First-principles data

We ran rMS-RPBEl on ordered Cd0.25Hg0.75O in Pm-3m, cubic and found that its volume is 14.6 Å³ per atom. We ran r2SCAN+D3(BJ)-ATM on RhClI2 in C2/m, monoclinic (remark: doubtful) and found that its mean electronic relative permittivity is 6.712 and its long-wavelength refractive index (mean over directions) is 2.591. When K2RhO2F in P-3m1 is calculated with optB88-vdW, the formation energy is -1.92 eV per atom. When SrNiAuCd in R3m is calculated with r²SCAN, the formation energy is -0.30 eV per atom. We ran revTPSS on W3MoRu2 in Cmmm (on the lattice of Nb3MoRu2) and found that its density of states within about 0.2 eV of the Fermi level is 0.967 states/eV per atom. We ran HSE on SnMgTe2 in R-3m, rhombohedral and found that its calculated band gap is 0.00 eV. We ran r²SCAN on AlZnPdRh in P4mm, tetragonal and found that its formation energy is -0.83 eV per atom. When RhLaF6 in R-3, rhombohedral (keeping the YRhF6 lattice) is calculated with r²SCAN, the lowest optical phonon at the zone centre (negative if imaginary) is 104.8 cm⁻¹, the mean electronic relative permittivity is 2.735, the long-wavelength refractive index (mean over directions) is 1.654 and the birefringence (extraordinary less ordinary index) is 0.024. We ran HSE on Pd4Au in Immm (+1.5% biaxial strain in the (010) plane) and found that its volume is 15.6 Å³ per atom. When BiZnS2I in C2/m, monoclinic is calculated with DD-r2SCANH, the calculated band gap is 2.74 eV. When CaZnAgIn in F-43m is calculated with LDA (VWN), the density of states within about 0.2 eV of the Fermi level is 0.345 states/eV per atom and the mean Fermi velocity is 8.759 10⁵ m/s. When Y2S3 in C2/m is calculated with r²SCAN (remark: without LO-TO splitting), the highest zone-center phonon frequency is 311 cm⁻¹. We ran r²SCAN on Mg2GeZnO4 in Pmm2, orthorhombic and found that its density is 4.664 g/cm³, its mean distance to the nearest neighbour is 2.027 Å, its lattice constant a is 4.145 Å, its lattice constant b is 6.589 Å, its lattice constant c is 3.267 Å and its mean distance from the Ge site to its 4 nearest neighbours is 2.110 Å. When CaSrRbO6I in R3, rhombohedral (at 5 GPa) is calculated with r²SCAN, the lowest optical phonon at the zone centre (negative if imaginary) is 99.22 cm⁻¹, the mean electronic relative permittivity is 3.100, the long-wavelength refractive index (mean over directions) is 1.761 and the birefringence (extraordinary less ordinary index) is 0.008. We ran HSE on In4PAs2Sb in P-4m2, tetragonal and found that its calculated smallest direct gap is 0.344 eV and its hole mass (harmonic mean over directions) is 0.066 m_e. We ran HSE on Al3Ir4Hf in P4/mmm, tetragonal and found that its density of states within about 0.2 eV of the Fermi level is 0.201 states/eV per atom.